Within hybrid DFT (HSE06), PdAu17In9 (I4mm) is found to have a mean density of states in a window of roughly ±0.4 eV centred on EF of 0.286 states/eV per atom. Within DFT (r2SCAN), a neutral Hf vacancy defect (Vac_Hf) (site 2 of 2) in CaHf4S8 (R-3m) (cell size N_atoms = 26) is found to have a mean density of states in a window of roughly ±0.4 eV centred on EF of 0.349 states/eV per atom. An Au atom occupying a Pd lattice site (Au_Pd) in YPt5Pd2 (Pbam) (1/8 substitution) was studied in mBEEF, where its mean density of states in a window of roughly ±0.4 eV centred on EF equals 0.966 states/eV per atom. Within DFT (r2SCAN), a Pt atom occupying a Rh lattice site (Pt_Rh) in Rh3Co (P63/mmc) (1/18 substitution) (remark: doubtful: two programs disagree under PBEsol) is found to have a mean density of states in a window of roughly ±0.4 eV centred on EF of 0.965 states/eV per atom, a cell spin magnetic moment of 23.44 μ_B and a max. atomic spin moment ms of 2.267 μ_B. Within DFT (r2SCAN), a neutral Ni vacancy (next to 3 Co and 9 Ni) in CoNi4 (R-3m) (35-atom cell) is found to have a mean density of states in a window of roughly ±0.4 eV centred on EF of 1.096 states/eV per atom, a spin polarization P close to the Fermi level of -74.26 %, a cell spin magnetic moment of 32.01 μ_B and a max. atomic spin moment ms of 1.932 μ_B. Within HSE12s, a Hf atom occupying a vanadium lattice site (Hf_V) in V3W5 (Im-3m) (1/12 substitution) is found to have a mean density of states in a window of roughly ±0.4 eV centred on EF of 0.583 states/eV per atom. Within DFT (r2SCAN), Cs4PtO4 (I4/m) is found to have a mean density of states in a window of roughly ±0.4 eV centred on EF of 0.737 states/eV per atom. Within BEEF-vdW, a neutral interstitial O atom (O_i) in CoPdSb2 (P-3m1) (cell size N_atoms = 36) is found to have a mean density of states in a window of roughly ±0.4 eV centred on EF of 0.576 states/eV per atom. Within HLE17, a Sc atom occupying a Ta lattice site (Sc_Ta) in hexagonal Ta2N (P-31m) (1/18 substitution) is found to have a mean density of states in a window of roughly ±0.4 eV centred on EF of 0.347 states/eV per atom. Within HSEsol, a neutral interstitial C atom (C_i) in La2AuGa7 (P-4m2) (cell size N_atoms = 30) is found to have a mean density of states in a window of roughly ±0.4 eV centred on EF of 0.238 states/eV per atom. Within hybrid DFT (HSE06), a Sc atom occupying a Zr lattice site (Sc_Zr) in ZrNi2Si2 (I4/mmm) (1/5 substitution) is found to have a mean density of states in a window of roughly ±0.4 eV centred on EF of 0.390 states/eV per atom. Within DFT (r2SCAN), Ti6CSb2 (P-62m) is found to have a mean density of states in a window of roughly ±0.4 eV centred on EF of 0.828 states/eV per atom. A neutral Se vacancy defect (Vac_Se) (3-fold site) in Zr5P2Se4 (C2/m) (cell size N_atoms = 33) was studied in r2SCAN+D3(BJ), where its mean density of states in a window of roughly ±0.4 eV centred on EF equals 0.375 states/eV per atom. Within TM, Ga7Al7O13F (R3) is found to have a mean density of states in a window of roughly ±0.4 eV centred on EF of 0.101 states/eV per atom. Within r2SCAN-L, LaRh6Se8 (R-3) is found to have a mean density of states in a window of roughly ±0.4 eV centred on EF of 0.463 states/eV per atom. Within DFT (r2SCAN), Al substituting for V in A15 V3Au (Pm-3n) (1 in 24) is found to have a mean density of states in a window of roughly ±0.4 eV centred on EF of 1.227 states/eV per atom. Within HSE12, a S atom occupying an O lattice site (S_O) in Y2AuP2O (C2/m) (1/6 substitution) (remark: doubtful: the average over energy may be far from the value at the Fermi level itself, and can even change the other way) is found to have a mean density of states in a window of roughly ±0.4 eV centred on EF of 0.025 states/eV per atom. Within DFT-PBEsol, neutral In on the Ga site (In_Ga) in MgIn4Ga4 (I4/mmm) (cell size N_atoms = 27) is found to have a mean density of states in a window of roughly ±0.4 eV centred on EF of 0.406 states/eV per atom. Hf2Zn3Ga (Pmm2) was studied in r2SCAN-L, where its mean density of states in a window of roughly ±0.4 eV centred on EF equals 0.433 states/eV per atom. V substituting for Nb in NbW3Mo2C3 (P3m1) (1 in 4) was studied in DFT-PBEsol, where its mean density of states in a window of roughly ±0.4 eV centred on EF equals 0.443 states/eV per atom. Within HISS, Mg3Au2Ag2 (C2/m) is found to have a mean density of states in a window of roughly ±0.4 eV centred on EF of 0.226 states/eV per atom. A Si atom occupying an Al lattice site (Si_Al) (site 2 of 3) in InAl3N2P2 (P3m1) (1/12 substitution) was studied in hybrid DFT (HSE06), where its mean density of states in a window of roughly ±0.4 eV centred on EF equals 0.109 states/eV per atom. Sr4Pd4Au4As4Bi3Sb (I4mm) was studied in v2-sregTM, where its mean density of states in a window of roughly ±0.4 eV centred on EF equals 0.433 states/eV per atom. Within HSE12s, Sc4SbS2 (P21/m) is found to have a mean density of states in a window of roughly ±0.4 eV centred on EF of 0.424 states/eV per atom.